We ran r2SCAN on ordered Cd0.5Mg0.5Se0.875Te0.125 (Pmm2) (remark: doubtful: it includes the strain energy of another functional's geometry) and found that its E_form is -1.06 eV atom⁻¹.
When Ba2SbSiAs (P2_1/m) is calculated with PET-OMat-S (machine-learned potential), the E_form is -0.73 eV atom⁻¹.
We ran MACE-MPA-0+D3(BJ) (machine-learned potential) on ScHOSe (Cmc2_1) and found that its E_form is -1.90 eV atom⁻¹.
When TlCoCrO6 (P312) is calculated with r2SCAN, the E_form is -1.24 eV atom⁻¹.
When Nb3MoCo2Cu2 (P4mm) is calculated with SevenNet-l3i5 (machine-learned potential), the E_form is 0.04 eV atom⁻¹.
When Nb3P2 (P4/mbm) is calculated with HSE06, the E_form is -0.90 eV atom⁻¹.
We ran PBEsol on Ca3Sc2ZrO9 (P-3m1) and found that its E_form is -2.92 eV atom⁻¹.
When MnFeRhGe (F-43m) is calculated with PBEsol, the E_form is -0.25 eV atom⁻¹.
When Ca2Pd3AgSn4 (P-4m2) is calculated with PBEsol, the E_form is -0.60 eV atom⁻¹.
When Y3Co3In (Cmcm) is calculated with PBEsol, the E_form is -0.28 eV atom⁻¹.
When LaSnSbO6 (P-31c) is calculated with PBEsol, the E_form is -2.25 eV atom⁻¹.
When MgCePd2P2 (P-3m1) is calculated with PET-OMat-S (machine-learned potential), the E_form is -1.00 eV atom⁻¹.
When ordered MgGeSe1.5Te1.5 (Cm) is calculated with LDA (remark: doubtful: it includes the strain energy of another functional's geometry), the E_form is -0.33 eV atom⁻¹.
When Sr2NiTeO6 (I4/m) is calculated with PBEsol (remark: not the ground state), the E_form is -1.95 eV atom⁻¹.
We ran MACE-MPA-0 (machine-learned potential) on Sr2Pd2SiGe5 (Amm2) and found that its E_form is -0.55 eV atom⁻¹.
We ran vdW-DF-cx on ordered In0.6Ga0.4P (R-3m) (remark: doubtful: it includes the strain energy of another functional's geometry) and found that its E_form is -0.03 eV atom⁻¹.
When ScAg5 (C2/m) is calculated with TM (remark: doubtful: it includes the strain energy of another functional's geometry), the E_form is -0.09 eV atom⁻¹.
When HfZrMoS6 (P-31m) is calculated with vdW-DF-cx (remark: doubtful: it includes the strain energy of another functional's geometry), the E_form is -1.43 eV atom⁻¹.
We ran SOGGA on MnFe4Ni15 (P4/mmm) (remark: doubtful: it includes the strain energy of another functional's geometry) and found that its E_form is -0.08 eV atom⁻¹.
When Re3FePdNi3 (P4mm) is calculated with SevenNet-l3i5 (machine-learned potential), the E_form is 0.07 eV atom⁻¹.
When Ni3Ag3Sn2 (P4mm) is calculated with r2SCAN, the E_form is 0.03 eV atom⁻¹.
When WRu (Imma) is calculated with vdW-DF-cx (remark: doubtful: it includes the strain energy of another functional's geometry), the E_form is 0.25 eV atom⁻¹.
We ran WC on ScPt5As (P4/mmm) (remark: doubtful: it includes the strain energy of another functional's geometry) and found that its E_form is -0.75 eV atom⁻¹.
Experiment gives CaC2 (C11, I4/mmm) a formation enthalpy of -59.8 kJ/mol (298 K). We ran PBEsol+D3 on CaC2 (P-1) (initial structure: P-1, variant 2) (remark: doubtful: it includes the strain energy of another functional's geometry) and found that its E_form is 0.08 eV atom⁻¹.
We ran PET-OMat-S (machine-learned potential) on Fe4Co8Al3Si (Pm-3m) and found that its E_form is -0.37 eV atom⁻¹.
When Ca2Ni2O5 (P4/mmm) is calculated with LDA, the E_form is -2.06 eV atom⁻¹.
We ran MACE-MPA-0 (machine-learned potential) on NbV2S5Se (P3m1) (remark: doubtful: it includes the strain energy of another functional's geometry) and found that its E_form is -0.84 eV atom⁻¹.
When Zn6TiO8 (Fm-3m) is calculated with PBEsol, the E_form is -1.69 eV atom⁻¹.
When TaPt6Ge (P4/mmm) is calculated with optB88-vdW, the E_form is -0.43 eV atom⁻¹.
We ran r2SCAN on ordered Mg0.5Hg0.5GeAs2 (I-4) and found that its E_form is -0.19 eV atom⁻¹.
When B5AlN4P2 (R3) is calculated with RPA@r2SCAN, the E_form is -0.62 eV atom⁻¹.
We ran r2SCAN on YRh4Si6 (I-42m) and found that its E_form is -0.74 eV atom⁻¹.